Simulation summary

compound; symmetry; case; theory; cleavage energy E_cl [J/m^2]
PbBr2; P3m1; sheet, 4 layers; rVV10; 0.24
NiClI; R3m, no. 160; two-dimensional (2D) nanosheet, layer count 3; PBE+D3(BJ); 0.33
SnGeSe4; C2/m; sheet, 1 layer; PBE+D3(BJ); 0.37
GeBiSbTe4; R3m, no. 160; two-dimensional (2D) nanosheet, layer count 2; rVV10; 0.53